DFT results

## O6 Sc1 Y3 (R-3), under 4 GPa
HSE06+BSE results
lowest direct exciton binding energy: 0.714 eV
refractive index at λ = 589 nm from the Bethe–Salpeter equation: 2.062

## Ag1 Ni4 Pd1 Sn8 (C2/m), (001) in-plane biaxial strain of -3%
r2SCAN results
average volume per atom: 19 Å3/atom